Computed values

Tl2HgSnSe4 in I-42m | r2SCAN+rVV10 (remark: without LO-TO splitting) | highest phonon wavenumber at q = 0 (without LO–TO splitting): 237 cm-1
NaSbF6 in Fm-3m, gap: HSE06, wavelength: 589, thickness: 500 | an independent-particle absorption spectrum (r2SCAN, shifted to HSE06's gap) | Vd: 89.3